When Y3AgAu2Cu3In3 (Imm2) is calculated with PBEsol, the density of states within about 0.4 eV of the Fermi level is 0.378 states/eV per atom, the shear modulus (Hill average) is 29.16 GPa, the Young's modulus (Hill average) is 79.63 GPa, the highest zone-centre vibration of the computed cell is 178.3 cm⁻¹, the energy of mixing from YAgCuIn and YAuCuIn in the F-43m structure is -0.464 meV/atom and the Poisson's ratio (Hill average) is 0.365.

We ran PBEsol on SrLaAgCu (F-43m) (on the lattice of CaLaAgCu) and found that its electron-phonon coupling constant λ is 0.409 and its electrons' mean free path at 300 K is 5.456 nm.

When LaGeNO2 (Imma) is calculated with r²SCAN, the volume is 11.6 Å³ per atom.

We ran r²SCAN on Mg2ZnCdSe4 (Cm) and found that its volume is 26.0 Å³ per atom.

When Fe2CuAl3 (P4/mmm) (under uniaxial strain of -0.75% in the [110] direction) is calculated with r²SCAN, the volume is 11.9 Å³ per atom.

When HfZrSnS6 (Cm) (biaxially strained by -1% in the (001) plane) is calculated with vdW-DF3-opt1, the energy relative to the unstrained cell is 2.213 meV/atom and the mean in-plane stress, positive in tension is -1.572 GPa.

We ran HSE06+D3(BJ) on Pt3TeS5 (Cm) (under uniaxial strain of -1.5% in the [010] direction) (remark: doubtful: the gap is so narrow that the bands may be crossed or inverted) and found that its theoretical band gap is 0.06 eV.

When YWN3 (Ama2) is calculated with PBEsol, the formation energy is -1.07 eV per atom.